Simulation summary

| formula | symmetry | case | theory | compression modulus [GPa] | expt. |
|---|---|---|---|---|---|
| TaWTiN3 | P-6 | - | MACE-MPA-0 (machine-learned potential) | 291 | - |
| NaLiTa2O6 | Pmm2 | - | SevenNet-0+D3(BJ) (machine-learned potential) | 167 | - |
| V3Co3SnGeSi2 | Pm | - | PET-OMat-S (machine-learned potential) | 138 | - |
| BAlAs2 | P-4m2 | - | PBEsol | 96 | - |
| CdZnTe2 | I-42d | - | LDA | 48 | - |
| Sc3AlO6 | R-3 | - | MACE-MPA-0 (machine-learned potential) | 179 | - |
| Al2NP | Cm | - | PBEsol | 117 | - |
| Ga2LuAlO6 | R3 | - | SevenNet-0 (machine-learned potential) | 176 | - |
| TaMoS4 | P-6m2 | - | PBE+D3(BJ) | 61 | - |
| Ga2AlInSe6 | Cm | - | SevenNet-l3i5 (machine-learned potential) | 19 | - |
| hcp aluminium | - | started as hcp | revPBE+D3(BJ) | 91 | Al (Fm-3m): bulk modulus = 70 GPa (approximate) |
| Mg2Zn2S3Se | P3m1 | - | MACE-MPA-0 (machine-learned potential) | 59 | - |
| NiAg3 | Pm-3m | - | PBEsol | 137 | - |
| HfVO4 | Pc | - | SevenNet-0 (machine-learned potential) | 189 | - |
| anhydrous zinc sulfate | F-43m | - | PBEsol | 78 | - |
| TiGeO4 | Cmmm | at 5 GPa | PBEsol | 252 | - |
| TiSnSi2O8 | Immm | - | PBEsol | 248 | - |
| nickel | - | - | PBE | 200 | bulk modulus = 177 GPa (polycrystal, 293 K, soft) |
| fluorite zirconium oxide | - | - | PBE | 239 | ZrO2 (cubic, Fm-3m): bulk modulus = 239 GPa (film, nanostructure, nanocrystalline, 5-10 nm grains, stabilizer-free, derived from indentation, nanoindentation) |
| Al2AsSb | R3m | - | PBEsol | 61 | - |
| elemental antimony | Pm-3m | started as P21/m | PET-MAD-S 1.6 (machine-learned potential) | 53 | Sb (rhombohedral, R-3m): bulk modulus = 38.2 GPa |
| HfZrC2 | P4/mmm | on the lattice of HfTiC2 | r2SCAN | 367 | - |
| pyrite-type palladium diselenide | - | - | r2SCAN | 92 | - |
| double perovskite Ba2LuNbO6 | - | - | PET-OMat-S (machine-learned potential) | 139 | - |